{"formula": "Ta at the Ir(111)/3C-SiC(111) coincidence interface with Si-terminated SiC", "case": "interfacial solute density of one atom per 0.77 nm², 4:3 surface cells in coincidence at 30°, SiC side strained by 1.9% and 1.9%", "xc": "r2SCAN", "remark": "not checked against measurements; an idealized interface, with no sites tried inside the SiC; the conductor would break within itself first", "surface segregation energy E_seg^surf relative to substitution in bulk Ir, solute on the Ir fracture surface (negative if bound) [eV]": -0.47}